Simulation summary

PBEsol predicts that intermetallic CaAuZn₂ in P2₁/m has a D(E) averaged from about 0.4 eV below to about 0.4 eV above EF of 0.495 states/eV per atom.
r2SCAN-L predicts that a vanadium-for-titanium substitution in intermetallic TiCuAl₅ in R3m (substituted fraction x = 1/4) has a D(E) averaged from about 0.4 eV below to about 0.4 eV above EF of 0.580 states/eV per atom.
r2SCAN predicts that the point defect Ti_Sc (q = 0) in intermetallic ScTi₂Ir₉ in P4/mmm (simulation box of 48 atoms) has a D(E) averaged from about 0.4 eV below to about 0.4 eV above EF of 0.791 states/eV per atom.
HSE06 gives Hf substituting for Sc (12-fold site) in Sc5Pd2Au in I4/mcm (1 in 20) a D(E) averaged from about 0.4 eV below to about 0.4 eV above EF of 0.722 states/eV per atom.
PBEsol predicts that GdY2Zn6Al6 in Fmmm has a D(E) averaged from about 0.4 eV below to about 0.4 eV above EF of 0.351 states/eV per atom, a spin polarisation in the vicinity of the Fermi level of -23.09 %, a highest Γ-point phonon frequency of the simulation cell of 317.2 cm⁻¹, a maximum site-projected spin moment of 7.043 μB and a ΔH_mix relative to YZn₂Al₂ (I4/mmm) and GdZn₂Al₂ (I4/mmm) of 0.246 meV/atom.
LDA gives the point defect Zr_Se (q = 0) (4-fold site) in scandium zirconium selenide (ScZr₄Se₈) in R-3m (simulation box of 26 atoms) a D(E) averaged from about 0.4 eV below to about 0.4 eV above EF of 0.507 states/eV per atom.
r2SCAN predicts that Cd substituting for Al (next to 6 Al and 8 Ru) in Ru3PtAl4 in Pmmm (1 in 16) has a D(E) averaged from about 0.4 eV below to about 0.4 eV above EF of 0.540 states/eV per atom.
HSE06 gives the point defect Pb_Ti in Ti₂GaN MAX phase (doped with 6.25% lead) a D(E) averaged from about 0.4 eV below to about 0.4 eV above EF of 0.322 states/eV per atom.
GAM gives Nb4GeSe8 in C2/m a D(E) averaged from about 0.4 eV below to about 0.4 eV above EF of 0.517 states/eV per atom.
PBEsol predicts that the point defect Sb_Sn in intermetallic Mg₂CoSn in P6₃/mmc (substituted fraction x = 1/8) has a D(E) averaged from about 0.4 eV below to about 0.4 eV above EF of 0.556 states/eV per atom.
mBEEF gives the point defect P_N in lanthanum vanadium nitride (LaVN₂) in P3₁ (substituted fraction x = 1/18) a D(E) averaged from about 0.4 eV below to about 0.4 eV above EF of 0.616 states/eV per atom.
r2SCAN+SOC gives Sc₄BiTe₂Se in P2/m a D(E) averaged from about 0.4 eV below to about 0.4 eV above EF of 0.578 states/eV per atom.
PBEsol predicts that Ag substituting for Ni (next to 3 Al and 9 Ni) in Ni2CuAl in R-3m (6.25% Ag) has a D(E) averaged from about 0.4 eV below to about 0.4 eV above EF of 1.022 states/eV per atom, a total spin moment per cell of 0.000 μB and a maximum site-projected spin moment of 0.000 μB.
r2SCAN predicts that Ge substituting for Si (site 2 of 3) in Fe11Si5 in Pm-3m (1 in 10) (remark: doubtful: the cell isn't fully relaxed) has a D(E) averaged from about 0.4 eV below to about 0.4 eV above EF of 0.762 states/eV per atom, a spin polarisation in the vicinity of the Fermi level of -28.26 %, a total spin moment per cell of 40.03 μB and a maximum site-projected spin moment of 2.720 μB.
PBEsol gives the point defect S_Te in hafnium telluride (Hf₃Te) in P1 (substituted fraction x = 1/8) a D(E) averaged from about 0.4 eV below to about 0.4 eV above EF of 0.678 states/eV per atom.
PBEsol predicts that a neutral Se vacancy in NpOSe in P4/nmm (24-atom cell) (remark: doubtful) has a D(E) averaged from about 0.4 eV below to about 0.4 eV above EF of 1.776 states/eV per atom and a spin polarisation in the vicinity of the Fermi level of 99.74 %.
PBEsol predicts that hafnium molybdenum nitride (HfMoN₂) in P-6m2 has a D(E) averaged from about 0.4 eV below to about 0.4 eV above EF of 0.438 states/eV per atom.
r2SCAN+SOC gives the point defect Ba_Sr in intermetallic Sr₂PdGa₁₀ in I4/mmm (substituted fraction x = 1/4) a D(E) averaged from about 0.4 eV below to about 0.4 eV above EF of 0.272 states/eV per atom.
r2SCAN predicts that the point defect Cu_Au in intermetallic Be₁₂Au in I4/mmm (substituted fraction x = 1/4) has a D(E) averaged from about 0.4 eV below to about 0.4 eV above EF of 0.232 states/eV per atom.
PBEsol predicts that the point defect Sr_La in intermetallic La₂Au₂Ga in P4/mbm (substituted fraction x = 1/12) has a D(E) averaged from about 0.4 eV below to about 0.4 eV above EF of 0.697 states/eV per atom.
rVV10 gives Bi substituting for Sn in SnTe2 in P63mc (1 in 8) a D(E) averaged from about 0.4 eV below to about 0.4 eV above EF of 0.692 states/eV per atom.
r2SCAN predicts that rhenium chromium silicide (Re₄CrSi₃) in I4/mcm has a D(E) averaged from about 0.4 eV below to about 0.4 eV above EF of 0.746 states/eV per atom.
r2SCAN+D3(BJ)+SOC predicts that W2IrRh in I4/mmm has a D(E) averaged from about 0.4 eV below to about 0.4 eV above EF of 0.454 states/eV per atom.
PBEsol gives the point defect Ag_Ca (q = 0) in intermetallic Sr₂CaAg₂ in P4/mbm (simulation box of 30 atoms) a D(E) averaged from about 0.4 eV below to about 0.4 eV above EF of 0.640 states/eV per atom.